Computed values

Formula & Case & Functional & Remark & Activation energy relative to the separately adsorbed reactants [eV] \\
\hline
reaction Mo((CH3)3CN)2Cl2* + Si(CH3)3* → Mo((CH3)3CN)2Cl* + SiCl(CH3)3* on Mo(110) & - & RPBE//rev-vdW-DF2 & - & 1.77 \\
the reaction Ir(MeCp)* + H* → Ir* + MeCpH* on Ir(111) & MeCpH: 1-methylcyclopentadiene & r2SCAN+rVV10//rev-vdW-DF2 & the same calculation in rev-vdW-DF2 missed its lab check; the saddle is only one stage's, and another may be higher; a much lower path may exist; DFT didn't follow the whole path & 2.06 \\